Computed values

Bi2 Mn1 Te4 in No. 166, 2D form, 2L
functional: DFT (PBEsol)
maximum local spin moment: 4.285 μB

Al2 N1 P1 in No. 160, germanium atom occupying a phosphorus lattice site (Ge_P), with 7.69% germanium
functional: DFT (r2SCAN)
maximum local spin moment: 0.154 μB

Fe1 Na1 O2 in No. 12
functional: DFT (r2SCAN)
maximum local spin moment: 4.070 μB
observed: Fe1 Na1 O2 (β, Pna21): ordered moment = 4.2 μB (for Fe, 290 K)

rhombohedral BiFeO3 in No. 161
functional: optB88-vdW
maximum local spin moment: 3.587 μB
observed: ordered moment = 3.75 μB (R3c, for Fe)